{"compound": "amorphous oxide of Ga and Zn in the atomic ratio 1:5", "system": "Zn atom (bonded to 4 O; 3.55 Å from the defect) at an O vacancy holding one H (charge +1; as H on metal; the missing O was bonded to 4 Zn; nearest metals Zn at 1.6 Å, Zn at 2.0 Å, Zn at 2.1 Å, Zn at 2.9 Å and Zn at 3.5 Å)", "method": "HSE06 on r2SCAN geometries", "remark": "such values missed their lab check; a learned potential made the glass", "electric quadrupole interaction constant C_Q(⁶⁷Zn) [MHz]": -11.3}